Simulation summary

* TiMn2 in P63/mmc, +2.4% biaxial strain in the (0001) plane, other dimensions held: r²SCAN (remark: doubtful: it relaxed to a cell whose proportions differ from the given one's by over 8%) net spin moment 1.61 Bohr magnetons per atom